LiReO4 (I41/acd) by HSE06 -> calculated bandgap energy 5.54 eV
monoclinic Os₂Ga₅Si (Pc, #7), (010) surface by r2SCAN -> surface formation energy 1.22 J/m²
trigonal YIrW₃Se₁₂ (P312, #149) by HSE06+D3 -> calculated bandgap energy 1.38 eV
triclinic CsSnTe₂ (P1̄, #2) by HSE06 -> calculated bandgap energy 1.51 eV
tetragonal CsRbTaVN₄ (I4̄, #82) by r2SCAN -> calculated bandgap energy 1.48 eV
tetragonal Sr₇PbS₈ (P4/mmm, #123) by r2SCAN+rVV10 -> volume per atom 27.1 Å3/atom
Rb3Mo2O8 (C2/c) by r2SCAN+U -> volume per atom 19.6 Å3/atom
monoclinic Rb₈Ce₂GdTaS₁₂ (C2, #5) by r2SCAN+rVV10 -> shear modulus of elasticity 20 GPa, elastic modulus (E) 51 GPa